crystal & symmetry & method & isotropic shear modulus μ (Hill approximation) [GPa] & Hill-averaged Young's modulus [GPa] & elastic stiffness c11 [GPa] & elastic stiffness c12 [GPa] & elastic stiffness c13 [GPa] & elastic stiffness c33 [GPa] \\
\hline
FeCo5Mg2 & I4/mmm, tetragonal & MACE-MPA-0 (machine-learned potential) & 56.14 & 146.9 & 234.2 & 49.08 & 115.8 & 134.3 \\